Y$_5$SiSe$_4$ (space group I4/m), neutral V$_{Se}$, supercell of 30 atoms / HSE06 / DOS within ~0.4 eV of E$_F$ 0.365 states/eV per atom